Relaxed structures from a DFT study of interstitial F in MgZnO2 (Pmc21)

They can include metastable forms and reference structures, such as a clean host or a free molecule. Learned potentials proposed many of the starting structures, and made any amorphous part.

A periodic cell (FMg16O32Zn16, charge -1), relaxed in r2SCAN with forces of up to 0.15 eV/Å left:
65
Lattice="-6.5291 5.614 5.1527 -6.5291 5.614 -5.1527 -6.5291 -5.614 5.1527" pbc="T T T"
Mg -9.811 4.608 -2.561
Mg -6.513 4.607 -2.56
O -8.162 3.739 -1.961
O -9.818 6.477 -1.994
O -4.868 3.776 -1.932
Mg -9.711 0.932 -0.055
Mg -6.615 0.929 -0.055
Mg -13.027 0.936 0.013
Mg -3.297 0.937 0.013
Zn -8.162 3.78 0.036
Mg -9.784 6.574 -0.032
Zn -11.426 9.365 -0.002
Zn -11.431 3.726 0.053
Zn -4.892 3.724 0.054
Mg -13.044 6.56 0.089
O -11.378 1.827 0.594
O -4.947 1.825 0.594
O -9.807 4.725 0.618
O -6.516 4.724 0.617
O -11.39 7.483 0.552
O -13.061 10.297 0.625
O -8.162 1.964 0.706
O -13.069 4.677 0.658
Zn -14.69 1.749 2.528
Zn -11.316 7.546 2.539
Mg -9.787 -0.922 2.632
Mg -6.536 -0.921 2.63
Zn -11.407 1.859 2.587
Zn -4.917 1.861 2.586
Mg -9.803 4.669 2.585
Mg -6.518 4.669 2.584
Zn -14.692 7.453 2.601
Zn -8.162 1.89 2.658
Mg -16.262 4.68 2.654
Mg -13.116 4.678 2.651
O -16.468 6.627 3.044
O -12.916 6.623 3.047
O -14.689 3.564 3.114
O -8.161 -1.851 3.203
O -4.927 -1.837 3.22
O -13.034 0.862 3.159
O -11.441 3.76 3.157
O -8.16 3.797 3.194
O -4.88 3.761 3.158
O -9.765 6.528 3.201
O -9.79 0.933 3.265
O -6.534 0.934 3.265
F -14.695 5.664 4.251
Mg -13.07 0.958 5.121
Zn -11.424 3.751 5.149
Zn -8.162 -1.895 5.201
Mg -9.809 0.946 5.243
Zn -14.691 3.743 5.166
Zn -8.161 3.745 5.171
O -8.161 -3.807 5.699
O -11.464 1.869 5.702
O -9.783 -0.937 5.812
O -14.691 1.848 5.75
O -8.162 1.864 5.755
O -16.383 4.667 5.842
O -12.998 4.665 5.84
O -9.791 4.683 5.777
Zn -14.691 1.886 7.743
Zn -11.539 1.934 7.689
O -13.087 0.914 8.353

A periodic cell (FMg16O32Zn16, charge +1), relaxed in r2SCAN with forces of up to 0.19 eV/Å left:
65
Lattice="-6.5291 5.614 5.1527 -6.5291 5.614 -5.1527 -6.5291 -5.614 5.1527" pbc="T T T"
Mg -6.528 4.626 -2.699
Mg -9.77 4.675 -2.577
O -8.144 3.741 -2.019
O -4.912 3.744 -2.016
O -9.754 6.553 -2.004
Mg -9.757 0.938 -0.015
Mg -3.3 0.938 -0.015
Mg -6.528 0.962 -0.014
Zn -8.14 3.732 -0.026
Zn -4.918 3.732 -0.024
Zn -11.418 3.83 -0.013
Mg -9.752 6.589 -0.024
Zn -11.362 9.322 0.008
O -11.401 1.904 0.448
O -13.057 10.282 0.419
O -8.157 1.857 0.582
O -4.9 1.857 0.582
O -13.057 4.714 0.617
O -9.754 4.715 0.576
O -11.41 7.449 0.574
O -6.528 4.557 0.808
O -13.052 1.032 2.419
Zn -14.787 1.961 2.444
Zn -11.321 1.962 2.446
Mg -6.528 -0.931 2.542
Mg -9.789 4.673 2.546
Mg -9.815 -0.939 2.576
Zn -8.157 1.853 2.559
Zn -4.896 1.852 2.559
Mg -13.057 4.669 2.584
Zn -14.675 7.472 2.556
Zn -11.439 7.474 2.557
Mg -6.528 4.569 2.813
O -9.827 0.939 3.149
O -14.696 3.766 3.146
O -11.417 3.768 3.145
O -8.163 -1.79 3.168
O -4.892 -1.791 3.169
O -6.527 0.928 3.173
O -8.216 3.718 3.181
O -4.84 3.717 3.18
O -16.29 6.516 3.185
O -13.057 6.533 3.174
O -9.825 6.517 3.186
F -13.074 0.207 4.114
Mg -6.529 -4.634 5.082
Zn -8.169 -1.784 5.14
Mg -9.832 0.974 5.129
Mg -6.528 0.964 5.143
Zn -14.682 3.745 5.14
Zn -11.433 3.745 5.14
Zn -8.225 3.708 5.161
O -8.185 -3.709 5.599
O -9.832 -0.898 5.729
O -8.175 1.835 5.726
O -13.057 4.705 5.727
O -14.73 1.913 5.827
O -11.385 1.912 5.824
O -16.316 4.702 5.763
O -9.799 4.702 5.763
Mg -13.058 0.95 5.902
Mg -9.795 -0.943 7.699
Zn -11.313 1.95 7.818
Zn -14.801 1.951 7.82
O -13.057 0.934 8.171

A periodic cell (FMg16O32Zn16, atomic moments summing to 0.9 μB), relaxed in r2SCAN with forces of up to 0.10 eV/Å left:
65
Lattice="-6.5291 5.614 5.1527 -6.5291 5.614 -5.1527 -6.5291 -5.614 5.1527" pbc="T T T"
Mg -6.53 4.706 -2.67
Mg -9.772 4.679 -2.573
O -8.142 3.748 -2.026
O -4.917 3.754 -2.023
O -9.755 6.557 -1.996
Mg -9.743 0.936 -0.038
Mg -3.312 0.935 -0.037
Mg -6.528 0.965 -0.018
Zn -11.406 3.834 -0.029
Zn -8.083 3.758 -0.012
Zn -4.972 3.757 -0.01
Mg -9.738 6.586 -0.015
Zn -11.359 9.314 0.041
O -11.36 1.92 0.401
O -13.058 10.264 0.429
O -8.154 1.857 0.574
O -4.902 1.856 0.574
O -13.057 4.705 0.609
O -9.743 4.71 0.568
O -11.407 7.433 0.579
O -6.527 4.494 0.937
O -13.047 1.139 2.22
Zn -14.806 1.967 2.426
Zn -11.297 1.975 2.426
Mg -6.528 -0.924 2.53
Mg -9.777 4.67 2.538
Mg -9.813 -0.934 2.579
Zn -8.158 1.867 2.552
Zn -4.895 1.867 2.552
Mg -13.056 4.67 2.578
Zn -14.675 7.483 2.56
Zn -11.44 7.485 2.562
Mg -6.527 4.548 2.879
O -4.896 -1.788 3.149
O -14.696 3.768 3.148
O -11.413 3.774 3.148
O -8.16 -1.786 3.151
O -9.827 0.943 3.158
O -6.527 0.932 3.168
O -8.24 3.704 3.223
O -4.815 3.703 3.224
O -16.287 6.514 3.164
O -13.057 6.535 3.171
O -9.829 6.516 3.165
F -13.094 0.222 4.072
Mg -6.528 -4.628 5.143
Zn -8.179 -1.783 5.126
Mg -9.845 0.97 5.139
Mg -6.527 0.958 5.138
Zn -14.677 3.727 5.149
Zn -11.438 3.726 5.148
Zn -8.227 3.699 5.193
O -8.226 -3.696 5.554
O -9.842 -0.905 5.722
O -8.177 1.818 5.73
O -13.057 4.707 5.717
O -14.709 1.9 5.845
O -11.409 1.895 5.838
O -16.303 4.705 5.769
O -9.811 4.704 5.769
Mg -13.06 0.854 5.851
Mg -9.805 -0.948 7.692
Zn -14.77 1.936 7.847
Zn -11.344 1.934 7.842
O -13.056 0.925 8.219

A periodic cell (FMg16O32Zn16, charge +1), relaxed in r2SCAN with forces of up to 0.11 eV/Å left:
65
Lattice="-6.5291 5.614 5.1527 -6.5291 5.614 -5.1527 -6.5291 -5.614 5.1527" pbc="T T T"
Mg -6.577 4.654 -2.58
O -8.212 3.75 -2.023
O -4.93 3.752 -2.044
O -9.846 6.513 -1.992
Zn -4.927 3.777 -0.05
Zn -11.707 9.226 -0.102
Mg -3.335 0.942 -0.022
Mg -9.796 1.031 -0.019
Mg -6.578 1.073 -0.014
Zn -11.469 3.708 0.002
Zn -8.217 3.803 -0.043
Mg -9.87 6.518 -0.027
O -11.467 1.815 0.563
O -4.915 1.933 0.562
O -8.214 1.961 0.584
O -13.099 4.672 0.589
O -9.86 4.685 0.593
O -6.562 4.692 0.567
O -11.466 7.457 0.587
O -13.102 10.324 0.605
O -7.448 -0.655 0.74
O -5.928 -0.693 0.73
Zn -14.742 1.788 2.503
Zn -11.474 1.822 2.537
Zn -4.941 1.844 2.531
Mg -9.824 4.638 2.549
Mg -6.57 4.638 2.524
Mg -13.088 4.654 2.548
Mg -9.799 -0.979 2.646
Mg -6.57 -0.951 2.638
Mg -3.333 -0.98 2.559
Zn -8.177 1.876 2.561
Zn -14.734 7.476 2.566
Zn -11.47 7.465 2.587
O -9.818 0.902 3.131
O -14.749 3.721 3.072
O -11.466 3.716 3.114
O -4.922 3.752 3.144
O -8.193 -1.914 3.176
O -4.941 -1.904 3.18
O -13.107 0.913 3.178
O -6.562 0.934 3.206
O -8.19 3.756 3.16
O -16.348 6.488 3.189
O -13.105 6.513 3.176
O -9.85 6.501 3.161
Zn -14.752 3.481 4.947
Zn -11.248 3.603 5.046
Mg -6.568 -4.672 5.1
Mg -13.082 0.925 5.143
Mg -9.8 0.942 5.107
Zn -8.187 3.734 5.138
Zn -8.192 -1.91 5.158
Mg -6.579 0.923 5.165
O -8.205 -3.797 5.695
O -9.815 -0.912 5.698
O -14.755 1.784 5.743
O -11.442 1.807 5.728
O -8.195 1.855 5.733
O -9.786 4.69 5.745
F -16.497 4.74 5.787
Mg -9.847 -0.956 7.651
Zn -11.452 1.846 7.728
Zn -14.736 1.826 7.757
O -13.088 0.884 8.288

A periodic cell (FMg40O80Zn40, charge -1), relaxed in r2SCAN:
161
Lattice="13.0582 0 0 6.5291 5.614 -10.3053 6.5291 11.228 5.1527" pbc="T T T"
Mg 6.53 4.674 -7.694
Mg 9.793 4.661 -7.733
Mg 13.059 4.661 -7.734
Mg 16.322 4.673 -7.696
Zn 8.159 7.494 -7.721
Zn 11.428 7.501 -7.749
Zn 14.691 7.494 -7.721
Zn 17.953 7.485 -7.699
Mg 9.787 10.278 -7.703
Mg 13.06 10.278 -7.704
Mg 16.323 10.277 -7.736
Mg 19.584 10.277 -7.736
O 6.533 6.542 -7.094
O 9.802 6.533 -7.146
O 13.051 6.532 -7.144
O 16.317 6.542 -7.094
O 11.424 9.367 -7.122
O 14.701 9.376 -7.134
O 17.953 9.379 -7.139
O 21.205 9.375 -7.133
O 13.046 12.147 -7.082
O 19.597 12.15 -7.13
O 22.857 12.147 -7.083
O 16.309 12.15 -7.13
Mg 9.809 6.574 -5.18
Mg 13.044 6.575 -5.179
Zn 8.16 9.385 -5.154
Zn 14.686 9.387 -5.155
Mg 16.319 12.192 -5.155
Mg 19.59 12.19 -5.155
Zn 14.681 14.975 -5.151
Zn 17.95 14.975 -5.156
Zn 4.897 3.731 -5.1
Zn 8.143 3.758 -5.123
Zn 11.428 3.758 -5.148
Zn 14.712 3.762 -5.124
Mg 6.542 6.584 -5.104
Mg 16.309 6.584 -5.103
Zn 11.421 9.367 -5.141
Zn 17.95 9.365 -5.147
Mg 13.054 12.2 -5.124
Mg 22.854 12.2 -5.125
Zn 21.222 14.975 -5.15
Zn 24.483 14.988 -5.118
O 9.793 4.708 -4.553
O 13.061 4.71 -4.552
O 8.204 7.504 -4.618
O 11.426 7.483 -4.57
O 14.649 7.506 -4.618
O 17.955 7.494 -4.574
O 17.955 13.092 -4.566
O 16.319 15.919 -4.551
O 19.585 15.918 -4.552
O 6.522 4.703 -4.52
O 16.333 4.704 -4.518
O 9.795 10.327 -4.535
O 13.05 10.327 -4.535
O 16.321 10.326 -4.541
O 19.583 10.324 -4.541
O 11.425 13.106 -4.533
O 14.694 13.098 -4.549
O 21.215 13.097 -4.548
O 13.062 15.93 -4.518
O 22.844 15.93 -4.519
Zn 4.899 1.749 -2.617
Zn 8.151 1.883 -2.561
Zn 11.43 1.873 -2.567
Zn 14.707 1.884 -2.563
Mg 9.785 4.668 -2.575
Mg 13.068 4.67 -2.574
Zn 8.258 7.548 -2.627
Zn 11.424 7.498 -2.578
Zn 14.592 7.55 -2.628
Zn 17.953 7.469 -2.57
Mg 9.803 10.301 -2.569
Mg 13.047 10.302 -2.57
Mg 16.324 10.276 -2.567
Mg 19.586 10.274 -2.568
Zn 14.702 13.11 -2.56
Zn 17.962 13.1 -2.572
Zn 21.215 13.111 -2.559
Mg 6.476 4.689 -2.517
Mg 16.379 4.69 -2.514
Zn 11.429 13.123 -2.541
O 4.898 3.569 -2.077
O 6.665 6.637 -2.12
O 16.184 6.638 -2.12
O 8.151 3.765 -1.982
O 11.427 3.756 -1.993
O 14.703 3.766 -1.981
O 9.823 6.536 -1.972
O 13.027 6.538 -1.972
O 8.181 9.415 -1.986
O 11.425 9.384 -1.986
O 14.67 9.417 -1.986
O 17.954 9.377 -1.977
O 9.791 12.165 -1.97
O 13.065 12.165 -1.97
O 16.331 12.155 -1.963
O 19.588 12.153 -1.963
O 11.426 14.998 -1.957
O 14.695 14.991 -1.97
O 17.955 14.985 -1.989
O 21.215 14.992 -1.97
F 4.894 5.651 -0.915
Mg 6.44 6.535 -0.079
Mg 16.411 6.536 -0.077
Mg 3.262 0.955 -0.005
Mg 6.532 0.954 -0.006
Mg 9.798 0.954 0.011
Mg 13.054 0.953 0.011
Zn 4.896 3.749 -0.018
Zn 8.173 3.739 0.016
Zn 11.426 3.746 0
Zn 14.678 3.74 0.016
Mg 9.775 6.572 -0.004
Mg 13.076 6.573 -0.005
Zn 8.137 9.333 0.001
Zn 14.715 9.335 0
Zn 11.427 9.355 0.006
Zn 17.954 9.4 0.017
Mg 9.781 12.164 0.001
Mg 13.074 12.164 0.001
Mg 16.322 12.204 0.009
Mg 19.593 12.203 0.008
O 11.428 13.043 0.543
O 1.625 1.845 0.594
O 8.169 1.844 0.594
O 4.898 1.851 0.577
O 11.426 1.861 0.606
O 9.809 4.702 0.601
O 13.042 4.703 0.601
O 8.115 7.449 0.566
O 14.736 7.45 0.566
O 11.426 7.47 0.586
O 9.782 10.288 0.602
O 13.07 10.289 0.602
O 16.308 10.343 0.613
O 19.601 10.342 0.613
O 14.688 13.097 0.595
O 17.958 13.103 0.591
O 21.226 13.099 0.594
O 3.199 4.657 0.666
O 6.593 4.656 0.665
O 17.955 7.587 0.678
Zn 8.123 7.46 2.549
Zn 14.721 7.462 2.549
Zn 4.893 7.508 2.618
Zn 11.424 7.465 2.571
Mg 9.778 10.232 2.572
Mg 13.071 10.233 2.572
Mg 6.527 10.281 2.582
Mg 16.323 10.282 2.582
O 8.143 9.342 3.166
O 11.424 9.35 3.159
O 14.706 9.344 3.166
O 17.954 9.405 3.209
O 9.768 12.09 3.177
O 13.087 12.089 3.177
O 16.323 12.155 3.191
O 19.592 12.155 3.19

A periodic cell (FMg40O80Zn40, charge +1), relaxed in r2SCAN:
161
Lattice="13.0582 0 0 6.5291 5.614 -10.3053 6.5291 11.228 5.1527" pbc="T T T"
Zn 17.954 7.422 -7.794
Zn 8.154 7.452 -7.758
Zn 14.696 7.465 -7.754
Mg 13.055 10.283 -7.754
Mg 16.312 10.29 -7.778
Mg 19.598 10.294 -7.751
Mg 6.523 4.647 -7.74
Mg 9.793 4.667 -7.736
Mg 13.063 4.676 -7.737
Mg 16.32 4.656 -7.743
Zn 11.428 7.485 -7.732
Mg 9.803 10.28 -7.746
O 17.941 9.35 -7.202
O 21.219 9.351 -7.176
O 6.518 6.526 -7.119
O 9.792 6.541 -7.122
O 13.068 6.549 -7.113
O 16.326 6.536 -7.116
O 11.435 9.374 -7.142
O 14.704 9.372 -7.138
O 13.061 12.138 -7.123
O 16.336 12.122 -7.087
O 19.578 12.147 -7.105
O 22.838 12.142 -7.124
Zn 17.938 9.104 -5.329
Zn 4.888 3.722 -5.16
Zn 8.17 3.736 -5.163
Zn 11.436 3.74 -5.156
Zn 14.684 3.72 -5.157
Mg 6.544 6.51 -5.15
Mg 9.815 6.533 -5.152
Mg 16.302 6.504 -5.151
Zn 8.391 9.225 -5.246
Zn 14.45 9.239 -5.226
Zn 11.438 9.353 -5.156
Mg 13.049 12.207 -5.154
Zn 14.687 14.989 -5.15
Zn 21.227 15.044 -5.165
Zn 24.473 14.981 -5.164
Zn 17.953 15.072 -5.165
Mg 13.052 6.535 -5.146
Mg 22.827 12.203 -5.146
Mg 16.353 12.292 -5.142
Mg 19.581 12.318 -5.141
O 6.527 4.662 -4.551
O 9.8 4.679 -4.551
O 8.166 7.433 -4.566
O 11.436 7.473 -4.572
O 14.7 7.463 -4.558
O 11.417 13.1 -4.571
O 14.689 13.094 -4.561
O 17.943 13.22 -4.552
O 21.236 13.188 -4.565
O 13.052 15.926 -4.557
O 16.301 15.96 -4.551
O 19.594 15.98 -4.553
O 22.867 15.962 -4.556
O 13.064 4.685 -4.54
O 16.317 4.665 -4.539
O 17.943 7.404 -4.541
O 9.849 10.318 -4.544
O 13.051 10.334 -4.526
F 16.184 10.377 -4.484
O 20.225 10.538 -4.412
O 18.705 10.584 -4.396
Zn 4.897 1.866 -2.585
Zn 8.168 1.863 -2.603
Zn 11.433 1.867 -2.583
Zn 14.695 1.865 -2.57
Mg 6.53 4.634 -2.58
Mg 9.797 4.648 -2.583
Mg 13.06 4.649 -2.572
Mg 16.319 4.637 -2.569
Zn 8.164 7.483 -2.561
Zn 11.422 7.491 -2.577
Mg 9.774 10.272 -2.566
Zn 11.41 13.098 -2.581
Zn 14.682 13.104 -2.568
Zn 17.976 13.129 -2.564
Zn 21.213 13.114 -2.58
Zn 14.686 7.472 -2.547
Zn 17.961 7.452 -2.521
Mg 13.048 10.28 -2.549
Mg 16.348 10.266 -2.466
Mg 19.584 10.296 -2.497
O 4.897 3.746 -1.988
O 8.167 3.742 -2.004
O 11.428 3.749 -1.993
O 14.686 3.747 -1.981
O 6.539 6.509 -1.979
O 9.798 6.525 -1.99
O 13.052 6.53 -1.981
O 16.316 6.517 -1.974
O 8.157 9.345 -1.955
O 17.959 9.325 -1.95
O 11.417 9.367 -1.987
O 14.696 9.365 -2.006
O 9.781 12.146 -1.979
O 16.334 12.148 -2
O 13.052 12.154 -1.979
O 11.419 14.982 -1.995
O 14.691 14.988 -1.998
O 17.958 15.012 -1.985
O 21.218 15.001 -1.986
O 19.586 12.175 -1.938
Mg 13.06 0.948 -0.027
Mg 3.263 0.98 -0.008
Mg 6.533 0.991 -0.022
Mg 9.795 0.971 -0.036
Zn 14.688 3.75 0
Zn 4.896 3.75 -0.005
Zn 8.161 3.753 -0.026
Zn 11.431 3.753 -0.012
Mg 6.539 6.564 -0.002
Mg 9.799 6.577 -0.022
Mg 13.053 6.578 -0.008
Mg 16.317 6.566 0.004
Zn 8.174 9.347 0.025
Zn 17.965 9.338 0.043
Zn 11.422 9.358 0.007
Zn 14.686 9.354 0.006
Mg 9.79 12.179 -0.005
Mg 13.057 12.186 -0.008
Mg 16.332 12.192 -0.012
Mg 19.592 12.186 0.027
O 1.62 1.865 0.574
O 4.898 1.874 0.59
O 8.173 1.879 0.579
O 11.431 1.865 0.554
O 3.264 4.696 0.598
O 6.535 4.693 0.594
O 9.793 4.704 0.579
O 13.055 4.708 0.597
O 8.171 7.459 0.602
O 11.422 7.472 0.594
O 14.686 7.474 0.587
O 17.959 7.451 0.593
O 9.797 10.311 0.606
O 13.06 10.31 0.583
O 16.324 10.311 0.57
O 19.593 10.302 0.601
O 11.424 13.076 0.581
O 14.696 13.082 0.564
O 17.955 13.091 0.584
O 21.226 13.082 0.599
Zn 4.889 7.474 2.585
Zn 8.169 7.474 2.587
Zn 11.425 7.495 2.579
Zn 14.682 7.493 2.582
Mg 6.533 10.258 2.574
Mg 9.791 10.278 2.575
Mg 13.058 10.282 2.557
Mg 16.323 10.274 2.551
O 14.689 9.38 3.146
O 17.95 9.361 3.148
O 8.168 9.354 3.166
O 11.428 9.377 3.152
O 9.798 12.147 3.18
O 16.326 12.143 3.153
O 19.589 12.132 3.162
O 13.063 12.152 3.162

A periodic cell (FMg16O32Zn16, charge -1), relaxed in r2SCAN:
65
Lattice="-6.5291 5.614 5.1527 -6.5291 5.614 -5.1527 -6.5291 -5.614 5.1527" pbc="T T T"
Mg -6.51 4.713 -2.611
O -9.688 6.606 -2.099
O -8.143 3.808 -2.043
O -4.868 3.867 -1.982
F -11.731 5.85 -0.959
Mg -9.843 0.985 -0.077
Zn -8.18 3.839 -0.053
Mg -9.943 6.591 -0.096
Mg -3.223 0.966 0.027
Zn -11.463 3.801 -0.01
Zn -4.889 3.821 -0.009
Zn -11.409 9.412 0.023
Mg -6.562 0.996 0.254
Mg -12.956 6.551 0.309
O -8.286 1.971 0.427
O -4.823 1.941 0.479
O -11.446 1.891 0.562
O -9.798 4.737 0.601
O -6.536 4.728 0.604
O -13.059 10.362 0.572
O -13.109 4.653 0.808
O -11.397 7.634 0.792
O -6.64 1.038 2.393
Zn -8.284 1.979 2.445
Zn -14.614 1.926 2.524
Zn -4.877 1.869 2.505
Mg -9.743 -0.895 2.573
Mg -6.438 -0.891 2.556
Mg -3.279 -0.925 2.583
Zn -11.411 1.906 2.551
Mg -6.53 4.646 2.569
Mg -9.79 4.728 2.559
Zn -14.674 7.503 2.657
Mg -13.055 4.681 2.767
Zn -11.409 7.55 2.765
O -4.865 -1.969 3.108
O -16.324 6.506 3.119
O -8.098 -1.802 3.16
O -13.027 0.956 3.171
O -9.79 0.966 3.185
O -4.893 3.744 3.175
O -14.707 3.761 3.205
O -11.376 3.77 3.169
O -8.181 3.799 3.169
O -9.757 6.567 3.219
O -13.052 6.575 3.296
Mg -6.524 -4.625 5.094
Mg -13.093 0.98 5.138
Zn -8.136 -1.831 5.159
Mg -9.751 0.976 5.152
Zn -14.718 3.727 5.183
Zn -11.382 3.724 5.154
Zn -8.148 3.748 5.158
O -8.121 -3.719 5.695
O -9.771 -0.888 5.75
O -14.765 1.834 5.718
O -11.419 1.83 5.689
O -13.037 4.614 5.683
O -8.109 1.867 5.761
O -9.778 4.7 5.761
O -16.306 4.762 5.758
Mg -9.784 -0.978 7.712
Zn -11.431 1.819 7.665
Zn -14.7 1.915 7.703
O -13.074 0.911 8.284

A periodic cell (FMg16O32Zn16, charge -1), relaxed in r2SCAN with forces of up to 0.18 eV/Å left:
65
Lattice="-6.5291 5.614 5.1527 -6.5291 5.614 -5.1527 -6.5291 -5.614 5.1527" pbc="T T T"
O -8.148 3.606 -2.797
Mg -6.566 4.677 -2.732
Mg -9.717 4.719 -2.612
O -9.947 6.657 -2.151
O -4.958 3.775 -2.053
F -8.384 5.234 -0.982
Mg -9.834 0.955 -0.052
Mg -6.615 0.955 -0.061
Zn -5.001 3.765 -0.058
Mg -9.776 6.456 -0.116
Mg -3.342 1.018 0.03
Zn -11.435 3.758 -0.018
Zn -11.402 9.315 -0.037
Zn -8.253 3.812 0.443
O -12.998 10.369 0.419
O -11.442 1.879 0.528
O -5.016 1.895 0.496
O -13.1 4.67 0.547
O -11.422 7.428 0.527
O -8.226 1.889 0.571
O -6.52 4.688 0.759
O -9.975 4.694 0.857
Zn -14.734 7.343 2.418
Mg -9.829 -0.964 2.521
Mg -6.527 -0.957 2.545
Zn -11.454 1.902 2.513
Zn -5.032 1.939 2.475
Mg -13.086 4.631 2.516
Zn -11.476 7.486 2.521
Zn -14.746 1.873 2.551
Zn -8.227 1.868 2.635
Mg -6.559 4.712 2.735
Mg -9.878 4.699 2.804
O -8.184 -1.833 3.12
O -4.851 -1.827 3.136
O -13.059 0.943 3.056
O -9.87 0.898 3.107
O -6.579 0.91 3.113
O -14.73 3.767 3.116
O -4.917 3.77 3.145
O -16.376 6.507 3.128
O -13.094 6.492 3.122
O -11.515 3.727 3.201
O -8.206 3.752 3.205
O -9.841 6.617 3.217
Mg -6.566 -4.59 5.118
Zn -8.22 -1.847 5.102
Mg -13.204 0.858 5.054
Mg -9.911 0.91 5.068
Mg -6.534 0.917 5.074
Zn -14.719 3.739 5.106
Zn -11.506 3.71 5.175
Zn -8.191 3.696 5.349
O -8.227 1.696 5.547
O -9.905 4.741 5.648
O -8.206 -3.721 5.712
O -9.87 -0.947 5.697
O -11.541 1.808 5.69
O -14.755 1.884 5.706
O -16.334 4.704 5.713
O -13.12 4.71 5.737
Mg -9.841 -0.973 7.665
Zn -14.751 1.89 7.679
Zn -11.457 1.892 7.673
O -13.103 1.011 8.316

A periodic cell (FMg16O32Zn16, charge +1), relaxed in HSE06 with forces of up to 0.50 eV/Å left:
65
Lattice="-6.5291 5.614 5.1527 -6.5291 5.614 -5.1527 -6.5291 -5.614 5.1527" pbc="T T T"
Mg -6.575 4.654 -2.585
O -8.209 3.75 -2.018
O -4.929 3.752 -2.037
O -9.844 6.516 -1.995
Zn -11.7 9.226 -0.1
Mg -3.332 0.937 -0.024
Mg -9.801 1.035 -0.023
Mg -6.581 1.069 -0.016
Zn -11.47 3.71 0.004
Zn -8.214 3.798 -0.04
Zn -4.928 3.769 -0.045
Mg -9.869 6.517 -0.027
O -11.468 1.82 0.566
O -4.917 1.928 0.561
O -8.218 1.961 0.581
O -13.1 4.67 0.588
O -9.856 4.683 0.589
O -6.559 4.689 0.566
O -11.467 7.461 0.584
O -13.098 10.313 0.598
O -7.441 -0.668 0.734
O -5.947 -0.702 0.727
Zn -14.74 1.788 2.498
Zn -11.474 1.828 2.536
Zn -4.939 1.844 2.528
Mg -9.824 4.641 2.547
Mg -6.57 4.643 2.524
Mg -13.088 4.654 2.547
Mg -6.573 -0.952 2.642
Mg -3.331 -0.98 2.555
Zn -8.18 1.878 2.557
Zn -14.733 7.481 2.565
Zn -11.468 7.468 2.583
Mg -9.802 -0.976 2.655
O -9.82 0.906 3.135
O -14.748 3.715 3.083
O -11.465 3.716 3.122
O -8.199 -1.914 3.184
O -4.94 -1.903 3.186
O -13.106 0.915 3.175
O -6.563 0.938 3.201
O -4.925 3.747 3.151
O -8.189 3.754 3.161
O -16.348 6.494 3.184
O -13.104 6.518 3.171
O -9.848 6.507 3.157
Zn -14.757 3.482 4.948
Zn -11.245 3.606 5.047
Mg -6.567 -4.677 5.103
Mg -13.08 0.922 5.143
Mg -9.801 0.938 5.114
Zn -8.186 3.733 5.139
Zn -8.194 -1.913 5.163
Mg -6.579 0.921 5.161
O -8.203 -3.797 5.696
O -9.817 -0.918 5.702
O -14.752 1.792 5.736
O -11.443 1.815 5.727
O -8.194 1.855 5.733
O -9.781 4.683 5.739
F -16.498 4.746 5.793
Mg -9.846 -0.958 7.657
Zn -11.454 1.85 7.728
Zn -14.736 1.831 7.753
O -13.089 0.89 8.288

A periodic cell (FMg16O32Zn16, net moment 1 μB), relaxed in HSE06:
65
Lattice="-6.5291 5.614 5.1527 -6.5291 5.614 -5.1527 -6.5291 -5.614 5.1527" pbc="T T T"
Mg -6.532 4.696 -2.662
Mg -9.769 4.68 -2.573
O -8.143 3.743 -2.02
O -4.917 3.752 -2.017
O -9.76 6.557 -1.995
Mg -9.748 0.934 -0.036
Mg -3.309 0.932 -0.035
Mg -6.528 0.954 -0.013
Zn -11.406 3.823 -0.031
Zn -8.094 3.756 -0.006
Zn -4.959 3.754 -0.002
Mg -9.746 6.583 -0.012
Zn -11.363 9.32 0.037
O -11.364 1.913 0.411
O -13.058 10.266 0.448
O -8.154 1.852 0.576
O -4.902 1.851 0.576
O -13.056 4.704 0.606
O -9.749 4.709 0.575
O -11.41 7.44 0.583
O -6.526 4.49 0.921
O -13.045 1.169 2.245
Zn -14.831 1.985 2.419
Zn -11.269 1.99 2.421
Mg -6.528 -0.924 2.538
Mg -9.775 4.681 2.546
Mg -9.816 -0.933 2.58
Zn -8.154 1.868 2.551
Zn -4.897 1.867 2.551
Mg -13.056 4.663 2.577
Zn -14.671 7.479 2.563
Zn -11.443 7.484 2.565
Mg -6.527 4.548 2.851
O -4.894 -1.793 3.148
O -14.703 3.773 3.15
O -11.407 3.777 3.15
O -8.163 -1.79 3.15
O -9.819 0.943 3.16
O -6.526 0.935 3.169
O -8.235 3.705 3.22
O -4.819 3.704 3.222
O -16.292 6.524 3.165
O -13.056 6.528 3.174
O -9.824 6.527 3.167
F -13.106 0.261 4.039
Mg -6.528 -4.636 5.132
Zn -8.177 -1.791 5.124
Mg -9.836 0.966 5.143
Mg -6.527 0.958 5.142
Zn -14.679 3.723 5.149
Zn -11.436 3.721 5.149
Zn -8.223 3.705 5.188
O -8.222 -3.702 5.562
O -9.834 -0.907 5.73
O -8.174 1.825 5.734
O -13.057 4.695 5.724
Mg -13.062 0.846 5.828
O -14.711 1.893 5.838
O -11.409 1.887 5.829
O -16.302 4.7 5.769
O -9.813 4.698 5.769
Mg -9.807 -0.938 7.701
Zn -14.764 1.935 7.83
Zn -11.351 1.933 7.824
O -13.057 0.926 8.223
